Calculated properties

compound; space group; system; functional; remark; result
h-BN; P63/mmc; C_{N}–Mg_{B} complex, at the measured lattice, charge +1, spin 1/2, about Cs symmetry, nucleus: B with 2 N at 1.42 to 1.45 Å and 1 C at 1.49 Å, 2.93 Å from the atom with the most spin, mean of 2 alike; PBEsol on HSE06 geometries; -; "¹¹B Fermi contact term A_iso 4.30 MHz; axial part b of the boron-11 hyperfine tensor (where A∥ = a + 2b) -0.94 MHz; ¹¹B quadrupolar coupling constant C_Q 3.48 MHz; local spin population from Voronoi analysis 0.003 electrons"
AlN; -; B_{Al}–V_{N} complex, charge +2, spin 1/2, about Cs symmetry, nucleus: B with 3 N at 1.52 to 1.53 Å, part of the defect, 3.68 Å from the atom with the most spin; hybrid DFT (HSE06); in a test radical the isotropic part was over 25% off the all-electron value; "¹¹B Fermi contact term A_iso -0.44 MHz; axial part b of the boron-11 hyperfine tensor (where A∥ = a + 2b) 0.82 MHz"